Calculated properties

optPBE-vdW gives a (100)-oriented film of Pt4Ni5 (roughly 8 Å in thickness, a {110} face of the cubic parent, outermost nickel substituted with iron) a net magnetization of 1.0 μB per atom.